Calculated properties

PBEsol ΔSCF on HSE06 geometries predicts that the mean line of the regular In atoms inside the InP in a stack of pseudomorphic In0.5Ga0.5As on InP(001) (remark: one small model of the interface; the alloy is an ordered stand-in; includes this model's interface dipole) has an In 3d XPS chemical shift relative to the free InCl3 molecule (solid referred to the valence band edge of In0.5Ga0.5As, molecule to the vacuum level) of -8.89 eV.
HSE06 ΔSCF predicts that the mean line of the regular In atoms inside the amorphous InGa3Zn2O8 in a stack of non-crystalline Al2O3 layer over a non-crystalline InGa3Zn2O8 underlayer (remark: one small model of the interface) has a ΔEB(In 3d) relative to InCl3(g) (solid from E_VBM of a-InGa3Zn2O8, gas from E_vac) of -11.11 eV.